Calculated properties

PET-OMat-S+D3(BJ) (machine-learned potential) predicts that a neutral Al vacancy (site 1 of 3) in In2Al3As4Sb (Cm) (30-atom cell, from the pure elements) has a formation energy of 3.46 eV.